1. ZrO2 (P42/nmc), Zn on Zr's site: DD-RSH-CAM zero-phonon line for electron capture in charge state +1 4.98 eV, relaxation energy for electron capture in charge state +1 1.87 eV, avg. phonon energy (e⁻ capture at q = +1) 45 meV, Huang–Rhys factor (lower bound) for electron capture in the +1 charge state 41.2, classical barrier height Eb for radiationless electron capture at defect charge +1 1.29 eV, luminescence band maximum for radiative capture of an electron by the defect with charge +1 3.11 eV